## extra H atom at an interstitial site near the amorphous HfO2/amorphous Al2O3 interface, depth of 1.4 Å in amorphous Al2O3 from interface 2, 1 O neighbor(s) in charge state +1, 2 Hf neighbor(s) in charge state -1
r2SCAN meta-GGA results
remark: one site in one model; a metastable level in HSE06; the H stays a proton, with its electrons on the stack's own atoms; the same calculation in HSE06 missed its lab check
transition level above valence band of amorphous HfO2 (+1/0): 3.80 eV

## V_O + H near the interface of a-HfO2 on a-SiO2, in the amorphous HfO2, 0.3 Å away from interface 1
r2SCAN meta-GGA results
remark: one site in one model; a metastable level in HSE06; its depth differs with its charge; the same calculation in HSE06 missed its lab check
transition level above valence band of amorphous HfO2 (0/-1): 2.47 eV